Simulation summary

[PBE0-D3(BJ)//ωB97X-D3(BJ)] gaseous SbCl2(OEt), name: dichloro(ethoxo)antimony (remark: not checked against measurements): vertical ionization energy = 10.17 eV, AEA = 1.49 eV, vertical electron detachment energy of the anion = 3.20 eV
[B2GP-PLYP-D3(BJ)//ωB97X-D3(BJ)] gaseous AlCl(NHMe), name: chloro(methylamido)aluminium (remark: not checked against measurements): vertical ionization energy = 8.15 eV, adiabatic ionisation potential (AIP) = 7.15 eV, EA_v = 1.15 eV, AEA = 1.62 eV, vertical electron detachment energy of the anion = 2.09 eV
[ωB97M-V//ωB97X-D3(BJ)] gaseous SnMe2Br2, name: dibromodimethyltin (remark: not checked against measurements): vertical ionization energy = 10.06 eV, adiabatic ionisation potential (AIP) = 9.41 eV, AEA = 1.33 eV, vertical electron detachment energy of the anion = 2.86 eV
[PBE0-D3(BJ)//ωB97X-D3(BJ)] gaseous Mo(NH2)2, name: diamidomolybdenum (remark: not checked against measurements): vertical ionization energy = 7.22 eV, adiabatic ionisation potential (AIP) = 6.82 eV, EA_v = 0.24 eV, AEA = 0.30 eV, vertical electron detachment energy of the anion = 0.28 eV
[PBE0-D3(BJ)//ωB97X-D3(BJ)] gaseous HfEt, name: ethylhafnium (remark: not checked against measurements): vertical ionization energy = 6.25 eV, adiabatic IE with rearrangement upon ionization = 6.19 eV
[ωB97M-V//ωB97X-D3(BJ)] gaseous HOCH2CH2OH, name: ethylene glycol: vertical ionization energy = 10.51 eV, adiabatic ionisation potential (AIP) = 9.51 eV
[PBE0-D3(BJ)//ωB97X-D3(BJ)] gaseous TaOCl, name: chlorooxotantalum (remark: not checked against measurements; a ground state's spin is unsure; lacks the spin-orbit correction): vertical ionization energy = 8.00 eV, adiabatic ionisation potential (AIP) = 7.83 eV, EA_v = 1.53 eV, AEA = 1.65 eV
[B2GP-PLYP-D3(BJ)//ωB97X-D3(BJ)] gaseous Pd(allyl)H, name: (allyl)hydridopalladium (remark: not checked against measurements): vertical ionization energy = 8.44 eV, adiabatic IE with rearrangement upon ionization = 6.95 eV, EA_v = 0.51 eV, AEA = 0.77 eV, vertical electron detachment energy of the anion = 1.15 eV
[r²SCAN-D4//ωB97X-D3(BJ)] gaseous BH3(NHMe2), name: (dimethylamine)trihydridoboron (remark: not checked against measurements): vertical ionization energy = 10.05 eV, adiabatic ionisation potential (AIP) = 8.64 eV
[PBE0-D3(BJ)//ωB97X-D3(BJ)] gaseous BiMe, name: methylbismuth (remark: not checked against measurements): vertical ionization energy = 7.53 eV, EA_v = 0.94 eV, AEA = 1.02 eV, vertical electron detachment energy of the anion = 0.99 eV
[CCSD(T)//ωB97X-D3(BJ)] gaseous SeCl(OEt), name: chloro(ethoxo)selenium (remark: not checked against measurements): vertical ionization energy = 8.92 eV, adiabatic ionisation potential (AIP) = 8.62 eV, EA_v = 0.06 eV, AEA = 1.63 eV, vertical electron detachment energy of the anion = 3.50 eV
[PBE0-D3(BJ)//ωB97X-D3(BJ)] gaseous Si(CF3)4, name: tetrakis(trifluoromethyl)silane (remark: not checked against measurements): vertical ionization energy = 12.38 eV, vertical electron detachment energy of the anion = 3.31 eV
[CCSD(T)//ωB97X-D3(BJ)] gaseous SiBr4, name: silicon tetrabromide: vertical ionization energy = 10.81 eV, adiabatic ionisation potential (AIP) = 10.40 eV
[PBE0-D3(BJ)//ωB97X-D3(BJ)] gaseous SnCl3(dmae), name: trichloro(2-dimethylaminoethoxo)tin (remark: not checked against measurements): vertical ionization energy = 9.86 eV, adiabatic IE with rearrangement upon ionization = 8.06 eV, EA_v = 0.46 eV, AEA = 1.83 eV, vertical electron detachment energy of the anion = 2.98 eV
[PBE0-D3(BJ)//ωB97X-D3(BJ)] gaseous GaH2(NEt2), name: (diethylamido)dihydridogallium: vertical ionization energy = 8.00 eV
[PBE0-D3(BJ)//ωB97X-D3(BJ)] gaseous CuMe2, name: dimethylcopper (remark: not checked against measurements): vertical ionization energy = 8.45 eV, adiabatic IE with rearrangement upon ionization = 6.51 eV
[PBE0-D3(BJ)//ωB97X-D3(BJ)] gaseous Bi(NMe2), name: (dimethylamido)bismuth (remark: not checked against measurements; a ground state's spin is unsure): vertical ionization energy = 6.91 eV, adiabatic ionisation potential (AIP) = 6.85 eV, EA_v = 0.89 eV, AEA = 1.04 eV
[B2GP-PLYP-D3(BJ)//ωB97X-D3(BJ)] gaseous ZnCl2(OH2), name: aquadichlorozinc (remark: not checked against measurements): vertical ionization energy = 10.88 eV, adiabatic ionisation potential (AIP) = 10.37 eV, EA_v = 0.13 eV, AEA (anion consists of loosely bound fragments) = 1.00 eV, vertical detachment energy of the anion (weakly bound fragments) = 2.82 eV
[PBE0-D3(BJ)//ωB97X-D3(BJ)] gaseous BCl2(NHMe), name: dichloro(methylamino)borane: vertical ionization energy = 9.94 eV
[PBE0-D3(BJ)//ωB97X-D3(BJ)] gaseous SeHBr, name: bromohydridoselenium (remark: not checked against measurements): vertical ionization energy = 9.22 eV, adiabatic ionisation potential (AIP) = 9.16 eV, EA_v = 0.72 eV, AEA = 1.87 eV, vertical electron detachment energy of the anion = 3.02 eV
[PBE0-D3(BJ)//ωB97X-D3(BJ)] gaseous SiCl2(C2H4), name: dichloro(ethylene)silicon (remark: not checked against measurements): vertical ionization energy = 9.34 eV, adiabatic ionisation potential (AIP) = 8.41 eV, adiabatic EA with rearrangement of the anion = 0.68 eV, anion VDE (rearranged anion structure) = 2.56 eV
[CCSD(T)//ωB97X-D3(BJ)] gaseous IrMe(CO)2, name: dicarbonyl(methyl)iridium (remark: not checked against measurements): vertical ionization energy = 8.84 eV, adiabatic ionisation potential (AIP) = 8.10 eV, EA_v = 1.36 eV, AEA = 1.72 eV, vertical electron detachment energy of the anion = 2.04 eV
[PBE0-D3(BJ)//ωB97X-D3(BJ)] gaseous RhCp(C2H4)2, name: (cyclopentadienyl)bis(ethylene)rhodium (remark: not checked against measurements): vertical ionization energy = 7.30 eV, adiabatic ionisation potential (AIP) = 6.83 eV
[r²SCAN-D4//ωB97X-D3(BJ)] gaseous ZnCl2(SMe2), name: dichloro(dimethyl sulfide)zinc (remark: not checked against measurements): vertical ionization energy = 9.30 eV, adiabatic ionisation potential (AIP) for forming the cation as weakly bound fragments = 8.78 eV, AEA = 0.70 eV, vertical electron detachment energy of the anion = 1.95 eV